Computed values

compound; symmetry; method; DOS within ~0.4 eV of E_F [states/eV per atom]
AuSb; Fm-3m; LDA; 0.481